Simulation summary

Calculations on Ru₂GaSr₆O₁₂ (C2/m, monoclinic) (at T = 300 K) with DFT-r2SCAN yield a frequency below which heat is carried (50%) of 61 cm-1 and a frequency below which heat is carried (90%) of 192 cm-1.